First-principles data

1. Mg2N2O7 (space group C2/m): GGA-PBEsol avg. NN distance at the N site (4 neighbors) 1.444 Å
2. In3GaN4 (space group No. 6): GGA-PBE avg. NN distance at the N site (4 neighbors) 2.136 Å
3. AlIn3N2As2 (space group Pm): GGA-PBEsol avg. NN distance at the N site (4 neighbors) 2.115 Å
4. In5GaAl2N6Sb2 (space group No. 6): r²SCAN avg. NN distance at the N site (4 neighbors) 2.048 Å